Simulation summary

Bi2Se3O10 (100) (C2/c) covered by Sb2S3 (101) (Pnma) by r2SCAN+rVV10 with HSE06 band edges -> barrier height for holes going from Sb2S3 to Bi2Se3O10 2.26 eV, barrier height for electrons going from Bi2Se3O10 to Sb2S3 -0.651 eV
ordered CdTe0.75Se0.25 (Pmm2) by r2SCAN+rVV10 -> shear modulus 14 GPa, Young's modulus of elasticity 37 GPa